First-principles data

Compound & Space group & System & Theory & Remark & Result \\
\hline
LaIrGe2Si & I4mm & - & DFT (r2SCAN) & - & ρλ product along [001] 15.66 10⁻¹⁶ Ω m² \\
Sr3MgIn2 & P4/mmm & - & DFT (r2SCAN) & - & ρλ product along [001] 17.55 10⁻¹⁶ Ω m² \\
IrRu & P3m1, #156 & - & DFT (r2SCAN) & - & ρλ product along [001] 7.755 10⁻¹⁶ Ω m² \\
CuLa & P63/mmc, #194 & in the LaIr lattice & DFT (r2SCAN) & - & ρλ product along [001] 14.40 10⁻¹⁶ Ω m² \\
ordered Ti0.2Zr0.8 & R-3m, #166 & - & DFT (r2SCAN) & - & ρλ product along [001] 8.499 10⁻¹⁶ Ω m² \\
SrCa2AuN & P4/mmm & - & DFT (r2SCAN) & - & ρλ product along [001] 21.68 10⁻¹⁶ Ω m² \\
TaZr2 & I4/mmm & - & DFT-PBEsol & - & ρλ product along [001] 5.423 10⁻¹⁶ Ω m² \\
Hf2GeAs3 & P-4m2, #115 & - & DFT (r2SCAN) & doubtful & ρλ product along [001] 55.57 10⁻¹⁶ Ω m² \\
IrNiCuAl3 & P4mm & - & DFT-PBEsol & doubtful & ρλ product along [001] 36.27 10⁻¹⁶ Ω m² \\
InAgZn & P4/nmm, #129 & in the AuAgIn lattice & DFT (r2SCAN) & - & ρλ product along [001] 16.93 10⁻¹⁶ Ω m² \\
Pt3PdHf2 & P4mm, #99 & - & DFT (r2SCAN) & - & ρλ product along [001] 16.08 10⁻¹⁶ Ω m² \\
InNb5 & P4/mmm, #123 & - & DFT (r2SCAN) & - & ρλ product along [001] 16.51 10⁻¹⁶ Ω m² \\
RhZrTa4 & P4/mmm, #123 & - & DFT (r2SCAN) & doubtful & ρλ product along [001] 13.36 10⁻¹⁶ Ω m² \\
PdCoSi4 & R-3m, #166 & - & DFT (r2SCAN) & - & ρλ product along [001] 25.97 10⁻¹⁶ Ω m² \\
Al3CuRh2 & P-3m1, #164 & - & DFT (r2SCAN) & - & ρλ product along [001] 8.754 10⁻¹⁶ Ω m² \\
ordered In0.25Ga0.5Al0.25 & R-3m, #166 & - & DFT-PBEsol & - & ρλ product along [001] 6.041 10⁻¹⁶ Ω m² \\
PdV2 & P4/nmm, #129 & - & DFT (r2SCAN) & - & ρλ product along [001] 23.14 10⁻¹⁶ Ω m² \\
rock-salt TiC & Fm-3m, #225 & ε_[001] = -1.5%, uniaxial & AM05 & - & ρλ product along [001] 24.30 10⁻¹⁶ Ω m²; elastic strain energy 3.682 meV/atom; σ (uniaxial, tension positive) -8.196 GPa \\
ordered Ta2Al0.5Ga0.5 & I422, #97 & - & DFT (r2SCAN) & - & ρλ product along [001] 9.892 10⁻¹⁶ Ω m² \\
BaPd2P2 & P4/mmm & - & DFT (r2SCAN) & - & ρλ product along [001] 37.11 10⁻¹⁶ Ω m² \\
ZrAg5 & P-62m & - & DFT (r2SCAN) & - & ρλ product along [001] 14.77 10⁻¹⁶ Ω m² \\
CuMo4 & I4/m, #87 & in the Mo4Ag lattice & DFT (r2SCAN) & - & ρλ product along [001] 7.581 10⁻¹⁶ Ω m² \\
Al4W & I4/m, #87 & - & DFT (r2SCAN) & - & ρλ product along [001] 16.87 10⁻¹⁶ Ω m² \\
V & Im-3m, #229 & ε_[111] = +0.75%, uniaxial & TASK & - & ρλ product along [001] 3.474 10⁻¹⁶ Ω m² \\